NaIn3S5 (Pbam) | r²SCAN | elastic tensor component C44 24.5 GPa | elastic tensor component C55 26.6 GPa | elastic tensor component C66 25.6 GPa